Simulation summary

Formula	Symmetry	Case	Theory	Remark	Result	experiment
Br₆Ca₂Mn	-	neutral vacant calcium site (VCa) in a sheet, 27-atom cell	DFT-LDA	-	ionisation energy 7.0 eV	-
CrF₅Mn	C2/c	aluminum on the manganese site (AlMn), 1 in 4	GGA-PBEsol	-	total spin moment per cell 28 μ_B; maximum spin magnetic moment on a single atom 4.189 μ_B	-
Au₄Si	-	film, in (110) orientation,, about 8 Å thick	DFT-LDA	-	work function φ 4.9 eV	-
GeInSbTe₄	R3m	2D form, 2 layers	rev-vdW-DF2	doubtful	electron affinity (EA) 4.6 eV	-
SiV₃	C2	-	r²SCAN	-	a 10.52 Å; b 9.343 Å; c 4.833 Å	-
SiWZr	-	film, in (001) orientation,, about 8 Å thick (on the ordered crystal's own axes), with Ta for the outermost Zr	GGA-PBEsol	-	N(E) within ~0.2 eV of E_F 0.638 states/eV per atom	-
Bi	P6₃/mmc	neutral bismuth self-interstitial (Biᵢ), 32-atom cell, from the pure elements	r²SCAN	-	formation energy E_f 0.8 eV	-
Ni₃PtSc₄(112̄0) slab	R3̄m	8.9 Å film	HSE	doubtful: it includes the strain energy of another functional's geometry	surface energy 1.3 J/m2	-
BeZnTe2	I-42d	-	TM	-	conduction-band effective mass 0.35 m₀	-
CuSc₂Y(110) slab	Cmcm	4.2 Å film	HSE	doubtful: it includes the strain energy of another functional's geometry	surface energy 1.4 J/m2	-
Mo2RuAl5	P4/mmm	neutral Al-on-Mo antisite (next to 12 Al), 32-atom cell	r²SCAN	-	N(E) within ~0.4 eV of E_F 0.583 states/eV per atom	-
Rh2Ga5	P-1	neutral B interstitial, 28-atom cell	r²SCAN+SOC	-	N(E) within ~0.4 eV of E_F 0.249 states/eV per atom	-
Ge₂MgSrZn₂(112̄0) slab	P3̄m1	6.4 Å film	HSE12s	-	work function φ 4.1 eV	-
Cl₃RbSr(001) slab	Pnma	11.4 Å film	r²SCAN	-	electron affinity (EA) 1.7 eV	-
Cl₆Cs₂Sn	P3̄m1	neutral tin self-interstitial (Snᵢ), 27-atom cell, from the pure elements	GGA-PBEsol	-	formation energy E_f 0.0 eV	-
Al₅Ni₂Pt₂Ru	P4mm	tin on the aluminum site (SnAl) (site 2 of 5), 20% Sn	r²SCAN	-	N(E) within ~0.4 eV of E_F 0.378 states/eV per atom	-
SSeZn₂	Cm	tellurium on the sulfur site (TeS) (site 1 of 3), 1 in 9	r²SCAN	-	ΔE_sub 1.0 eV	-
Ti4Mn4Co4Sn3Ge	P-43m	-	GGA-PBEsol	-	cell volume per atom 13 A^3/atom	-
NiCuZnAl	P4mm	(110) surface, 4.1 Å film	r²SCAN	-	work function φ 4.6 eV	-
NOTi₆	P3̄1c	-	MVS	-	N(E) within ~0.4 eV of E_F 0.525 states/eV per atom	-
F₆MgSrZn	P312	-	GGA-PBEsol	-	average high-frequency dielectric constant 2.161; polarization-averaged long-wavelength refractive index 1.470; n_e − n_o -0.010	-
AlPd₂Zr₃(101) slab	P4/mmm	11.7 Å film	HSE	-	work function φ 3.8 eV	-
Cu₃Sn	P6₃/mmc	-	GGA-PBEsol	-	ΔH_f 0.0 eV atom⁻¹	Cu3Sn (ε): formation enthalpy -30 kJ/mol
AgBa₂(101̄0) slab	P3̄m1	8.2 Å film	GGA-PBEsol	-	surface energy 0.4 J/m2	-
CuInRhZr(110) slab	F4̄3m	9.1 Å film	PET-OMAD-S (machine-learned potential)	-	surface energy 1.5 J/m2	-
O₈SiTi₃	P3m1	-	BEEF-vdW	doubtful: it includes the strain energy of another functional's geometry	alloy formation enthalpy from the P63/mmc parent compounds SiO₂ and TiO₂ 14.10 meV/atom	-
Mg6IrZn	I4/mmm	Sn substituting for Zn, 1 in 9	optB86b-vdW	-	N(E) within ~0.4 eV of E_F 0.329 states/eV per atom	-
NaNb₃O₈	Ibam	-	LAK	doubtful: it includes the strain energy of another functional's geometry	ΔH_f -2.8 eV atom⁻¹	-
CoSiTi	P4/nmm	neutral titanium on the silicon site (TiSi), 24-atom cell	DFT-LDA	-	N(E) within ~0.4 eV of E_F 0.796 states/eV per atom	-
AgRh₂Sc₃(110) slab	P4/mmm	9.0 Å film	r²SCAN+D3(BJ)-ATM	-	surface energy 1.7 J/m2	-
SrTiPt2Al	I-4m2	neutral Al-on-Ti antisite, 25-atom cell	r²SCAN	-	N(E) within ~0.4 eV of E_F 0.725 states/eV per atom	-
MgCr5S8	I-4m2	neutral Mg interstitial, 28-atom cell	optB86b-vdW	-	N(E) within ~0.4 eV of E_F 0.273 states/eV per atom; electron spin polarization in an energy window around E_F 31.94 %; total spin moment per cell 33.51 μ_B; maximum spin magnetic moment on a single atom 3.522 μ_B	-